PBEsol on rescaled r2SCAN geometries run on cobalt silicide (CoSi₂) [Fm3̄m], unsupported (110) film with a thickness of 0.75 nm, made, 4 atomic layers, with 5 F atoms/nm² adsorbed in an ordered layer on the top face, 300 K, current along [001] (remark: not checked against measurements) finished: ballistic conductance per width (Fermi level shifted by -0.2 eV) = 3.68 G₀/nm, ballistic conductance per width (Fermi level shifted by -0.1 eV) = 3.43 G₀/nm, ballistic conductance per width (Fermi level shifted by +0.1 eV) = 3.34 G₀/nm, ballistic conductance per width (Fermi level shifted by +0.2 eV) = 3.08 G₀/nm
r2SCAN run on intermetallic IrAl [Pm3̄m], unsupported (110) film with a thickness of 0.64 nm, made, 3 atomic layers, with 7.9 H atoms/nm² adsorbed in an ordered layer on the top face, 300 K, current along [001] (remark: not checked against measurements) finished: ballistic conductance per width = 7.71 G₀/nm, ballistic conductance per cross-sectional area = 0.941 ×10¹⁵ S/m², ratio to the bulk's ballistic conductance per area = 2.92, ratio to the bulk's conductivity (at the same constant relaxation time) = 2.26, ratio to the clean film's ballistic conductance (along the same crystal direction) = 0.880